Computed values

r²SCAN ΔSCF on r²SCAN+rVV10 geometries predicts that a surface Co atom (bonded to 9 Co, and to F of the adsorbate; 0.1 Å above the adsorbate-free surface's top heavy atom; one of 3 alike) beside reacted CF2 (split into CF (on Co) and F (on Co)) on pristine cobalt (0001) substrate (surface concentration Γ = 1.19 nm⁻²) (remark: its lab check passed, but had no case like this; other products may be lower; about the mean of a spin-split line) has a core-level Co 2p3/2 binding-energy shift (relative to the substrate's own line) of -0.05 eV, an initial-state part of the Co 2p3/2 shift (relative to the substrate's own line) of -0.09 eV and a final-state (screening) part of the Co 2p3/2 shift (relative to the substrate's own line) of 0.04 eV.